Computed values

r²SCAN+rVV10 run on monoclinic SnGeSe3 (P21/c, No. 14), neutral Ge antisite on the Sn site, 40-atom supercell, referenced to the pure elements finished: formation enthalpy = 0.66 eV
MACE-MPA-0 (machine-learned potential) run on triclinic In5AlP3As3 (P1, No. 1), neutral P vacancy defect (site 3 of 3), 24-atom supercell, referenced to the pure elements finished: formation enthalpy = 2.33 eV
r²SCAN+SOC run on tetragonal lanthanum gold germanide (LaAu2Ge2) (P4/nmm, No. 129), neutral La antisite on the Au site (5-fold site), 30-atom supercell, referenced to the pure elements (remark: doubtful: it includes the strain energy of another functional's geometry) finished: formation enthalpy = 2.01 eV
PET-OMat-S (machine-learned potential) run on Heusler LiNi2Ge (Fm-3m, No. 225), neutral Ge vacancy defect, 32-atom supercell, referenced to the pure elements finished: formation enthalpy = 3.07 eV
PET-MAD-S 1.6 (machine-learned potential) run on monoclinic hafnium aluminum germanide (Hf4AlGe7) (C2, No. 5), neutral Hf antisite on the Al site, 48-atom supercell, referenced to the pure elements finished: formation enthalpy = 1.16 eV
DFT (r2SCAN) run on tetragonal intermetallic TiNbSn4 (I4/mcm, No. 140), neutral Nb antisite on the Sn site, 24-atom supercell, referenced to the pure elements finished: formation enthalpy = 1.09 eV
DFT (PBEsol) run on orthorhombic In2STe2 (Fdd2, No. 43), neutral In vacancy defect, 30-atom supercell, referenced to the pure elements finished: formation enthalpy = 1.95 eV
DFT (r2SCAN) run on cubic magnesium scandium nitride (Mg2Sc6N) (Fm-3m, No. 225), neutral N vacancy defect, 36-atom supercell, referenced to the pure elements finished: formation enthalpy = 4.88 eV
r²SCAN+D3(BJ) run on tetragonal intermetallic Mg2Y3Ag (P4/mmm, No. 123), neutral Ag vacancy defect, 24-atom supercell, referenced to the pure elements finished: formation enthalpy = 1.66 eV
PET-OMat-S (machine-learned potential) run on orthorhombic In3AlAs2Sb2 (Pmm2, No. 25), neutral Al vacancy defect, 32-atom supercell, referenced to the pure elements finished: formation enthalpy = 2.45 eV
MACE-MPA-0+D3(BJ) (machine-learned potential) run on hexagonal Li2CO3 (P63/mcm, No. 193), neutral C vacancy defect, 36-atom supercell, referenced to the pure elements finished: formation enthalpy = 6.42 eV
DFT-LDA run on monoclinic Ga4Al2P3As3 (Pm, No. 6), neutral Ga antisite on the As site (site 2 of 3), 24-atom supercell, referenced to the pure elements (remark: doubtful: it includes the strain energy of another functional's geometry) finished: formation enthalpy = 1.65 eV
r²SCAN+SOC run on tetragonal intermetallic Mg3Pt12Ag (P4/mmm, No. 123), neutral Mg antisite on the Pt site (site 3 of 5), 32-atom supercell, referenced to the pure elements (remark: doubtful: it includes the strain energy of another functional's geometry) finished: formation enthalpy = -0.79 eV
DFT (PBEsol) run on SnGe4Si (Pm), neutral Sn vacancy (next to 4 Ge), 24-atom cell, from the pure elements finished: formation enthalpy = 2.10 eV
hybrid DFT (HSE06) run on In4Ga3Sb7 (Imm2), neutral Sb vacancy (site 7 of 7), 28-atom cell, from the pure elements (remark: doubtful: it includes the strain energy of another functional's geometry) finished: formation enthalpy = 2.71 eV
optPBE-vdW run on cubic barium iron bismuth oxide (Ba4FeBi3O12) (Im-3m, No. 229), neutral O vacancy defect (next to 2 Bi), 40-atom supercell, referenced to the pure elements (remark: doubtful: it includes the strain energy of another functional's geometry) finished: formation enthalpy = 2.05 eV